Calculated properties

| compound | space group | method | result |
|---|---|---|---|
| Sr2(CO3)(SO3) | Pm | r2SCAN | mean atomic volume 13.7 Å3/atom |
| LaPdAl$_{4}$ | No. 51 | r2SCAN | net magnetic moment μ 0.00 μB/atom |